Simulation summary

We ran B2GP-PLYP-D3(BJ)//ωB97X-D3(BJ) on the gas-phase electron-impact dissociative ionization PbBr2 + e⁻ → Br⁺ + PbBr + 2e⁻ (remark: not checked against measurements) and found that its reaction threshold energy from thermochemistry at 0 K is 14.60 eV. When an In atom (bonded to 5 O; 2.65 Å from the defect) at interstitial H (charge -1; as a hydroxyl; nearest metals In at 2.6 Å, In at 2.7 Å, In at 2.7 Å, Zn at 2.9 Å and Zn at 3.1 Å) in non-crystalline In-Zn oxide of metal composition In:Zn = 1:1 is calculated with r2SCAN meta-GGA (remark: not checked against measurements; a learned potential made the glass; metals trap two of the electrons, and in HSE06 such forms are almost never as stable as charge +1; includes a lasting rearrangement of the glass; without the cell's charged background, about 0.2 eV higher per unit of positive charge; with the core hole its sign may differ), the initial-state In 1s core-level shift (CLS) from the mean In binding energy in the defect-free film is 0.31 eV and the In 1s binding energy shift without final-state effects, relative to the same atom in the absence of the defect is -0.01 eV. When the reaction CH3* + H* → CH4(g) (recombinative desorption) at two bonded surface atoms (Ga-CH3 and N-H) on GaN (11-20) surface, otherwise clean (A = 1.14 nm² per surface cell) is calculated with r2SCAN+rVV10 (remark: not checked against measurements), the energy change of reaction, final state = separated products is 0.92 eV, the ΔEr to the adsorbed product state, prior to desorption is 0.67 eV and the E_des of the gaseous product is 0.25 eV. We ran r2SCAN+rVV10 on the reaction [C2H5O]* + HfI4 → I* + [C2H5O]HfI3 at a full inhibitor layer of ethanol (bound by EtOH → C2H5O* + ½ H2; 5.7 per nm²), less one molecule per cell, on bare Ru(0001) (1.57 nm² cell) (remark: not checked against measurements) and found that its ΔEr for forming the adsorbed products from the non-interacting reactants is -2.58 eV.